Ru2RhCo3 (P3m1, trigonal), (11-20)-oriented surface, 5.2 Å film | PBEsol | electron work function: 4.61 eV
Rh4Ni (I4/m, tetragonal), (101)-oriented surface, 9.4 Å film | HSEsol | electron work function: 4.64 eV
Ti2VSn, (110) surface slab, about 12 Å thick (on the ordered crystal's own axes), with Pb for the outermost Sn | LDA (remark: doubtful) | electron work function: 4.32 eV
Ru2Ir (P-3m1, trigonal), (10-10)-oriented surface, 9.4 Å film | v2-sregTM | electron work function: 5.06 eV
Y2ZnIn, (110) surface slab, about 10 Å thick | LDA | electron work function: 3.24 eV
Nb2S (C2/m, monoclinic), (100)-oriented surface, 20.4 Å film | SG4 | electron work function: 3.84 eV
MnPd4Al5 (P4/mmm, tetragonal), (110)-oriented surface, 8.5 Å film | PBEsol | electron work function: 4.80 eV
CaIn2SnBi2 (Pmc21, orthorhombic), (010)-oriented surface, 10.7 Å film | HSE06 | electron work function: 2.56 eV